Calculated properties

With PBEsol, we obtain for a gallium-on-germanium substitution (next to 3 Ge and 1 Si) in ordered Ge2.5Si0.5C (space group P3m1) (1 of 20 replaced) (remark: doubtful) a substitution energy E_sub of -0.15 eV. Calculations on an oxygen-on-carbon substitution in Zr2CN (space group R-3m) (1 of 7 replaced) with PBE (remark: doubtful: it includes the strain energy of another functional's geometry) yield a substitution energy E_sub of -3.43 eV. Calculations on an arsenic-on-germanium substitution (site 2 of 6) in PbSi5Ge6 (space group P3m1) (1 of 18 replaced) with LDA (remark: doubtful: it includes the strain energy of another functional's geometry) yield a substitution energy E_sub of 0.51 eV. Calculations on a lead-on-antimony substitution in a sheet of ScSbSeTe2 (1 of 7 replaced) with r2SCAN+rVV10 (remark: doubtful: it includes the strain energy of another functional's geometry) yield a substitution energy E_sub of -0.81 eV. With PET-OMat-S (machine-learned potential), we obtain for Fe substituting for W in WMoTe4 (space group P-6m2) (1 in 4) (remark: doubtful: it includes the strain energy of another functional's geometry) a substitution energy E_sub of 0.82 eV. With SCAN, we obtain for a lithium-on-magnesium substitution in SrMg2As2 (space group P-3m1) (biaxially strained by -3% in the ordered crystal's own (0001) plane, 1 out of 12) (remark: doubtful: it includes the strain energy of another functional's geometry) a substitution energy E_sub of 0.93 eV. Calculations on a zinc-on-aluminum substitution in MoAlB (space group C2/c) (1 of 10 replaced) with r2SCAN (remark: doubtful: it includes the strain energy of another functional's geometry) yield a substitution energy E_sub of 0.49 eV. Calculations on Bi substituting for Ge (site 2 of 2) in HfZrGe2O8 (space group I-4) (1 in 4) with r2SCAN (remark: doubtful: it includes the strain energy of another functional's geometry) yield a substitution energy E_sub of 4.03 eV. With PBE+D3(BJ), we obtain for a bismuth-on-selenium substitution (next to 3 Mo) in TaMoS2Se2 (space group P3m1) (1 of 8 replaced) a substitution energy E_sub of 1.82 eV. Calculations on a palladium-on-cobalt substitution in CaF2-type CoSi2 (1 of 8 replaced) with BLYP (remark: doubtful: it includes the strain energy of another functional's geometry) yield a substitution energy E_sub of 0.76 eV. With AM05, we obtain for an antimony-on-titanium substitution in rhombohedral BaTiO3 (space group R3m) (1 of 7 replaced) (remark: doubtful: it includes the strain energy of another functional's geometry) a substitution energy E_sub of 7.03 eV. Calculations on Si substituting for Ga (site 1 of 2) in InGa2As3 (space group P21) (1 in 8) with PET-OMat-S (machine-learned potential) yield a substitution energy E_sub of 0.97 eV. Calculations on a silver-on-silicon substitution (site 2 of 2) in ordered Ge0.25Si0.75O2 (space group Cmmm) (1 of 6 replaced) with PBE yield a substitution energy E_sub of 10.23 eV. Calculations on a sulfur-on-chlorine substitution in Rb2MoAgCl6 (space group Fm-3m) (1 of 18 replaced) with PBEsol yield a substitution energy E_sub of 1.22 eV. With PBE, we obtain for an arsenic-on-sulfur substitution (next to 6 Sn) in Pb2Sn2S3Se (space group R3m) (1 of 12 replaced) a substitution energy E_sub of 1.07 eV. With PBE, we obtain for a selenium-on-sulfur substitution in α-MnS (1 of 16 replaced) (remark: not the ground state) a substitution energy E_sub of 0.40 eV. With SevenNet-0 (machine-learned potential), we obtain for a nitrogen-on-oxygen substitution in Li3OCl (space group Pm-3m) (1 of 8 replaced) a substitution energy E_sub of 5.35 eV. With MS2, we obtain for a selenium-on-nitrogen substitution (site 1 of 2) in phenacite-type Ge3N4 (1 of 16 replaced) (remark: doubtful: it includes the strain energy of another functional's geometry) a substitution energy E_sub of 3.24 eV. Calculations on a tin-on-aluminum substitution (next to 8 Rh) in IrRh4Al5 (space group P4/m) (1 of 15 replaced) with PBE (remark: doubtful: it includes the strain energy of another functional's geometry) yield a substitution energy E_sub of 2.42 eV. With r2SCAN+D3(BJ), we obtain for Sb substituting for Si in Cd2GeSiO6 (space group R3) (1 in 4) a substitution energy E_sub of 5.22 eV. Calculations on a lithium-on-magnesium substitution (site 2 of 2) in Mg4GeSnO8 (space group P3m1) (1 of 8 replaced) with PBE yield a substitution energy E_sub of 4.06 eV. Calculations on a niobium-on-tin substitution (site 2 of 2) in HgZn2Sn3P6 (space group P-4m2) (1 of 6 replaced) with PBEsol (remark: doubtful: it includes the strain energy of another functional's geometry) yield a substitution energy E_sub of 0.53 eV. Calculations on an aluminum-on-germanium substitution (next to 6 Ag and 3 Sc) in ScAgGe (space group P31m) (1 of 18 replaced) with PBEsol yield a substitution energy E_sub of 0.34 eV. With PET-OMAD-S (machine-learned potential), we obtain for a zinc-on-silicon substitution in CoNi3Si8 (space group Pm-3m) (1 of 16 replaced) a substitution energy E_sub of 0.19 eV.